First-principles data

Ba2YPtO6 (space group Fm-3m)
functional: r²SCAN
wavelength (dip in reflectance): 620 nm
reflectance (dip in reflectance): 9 %

HfPSe (space group P4/nmm)
functional: r2SCAN+rVV10
wavelength (dip in reflectance): 510 nm
reflectance (dip in reflectance): 30 %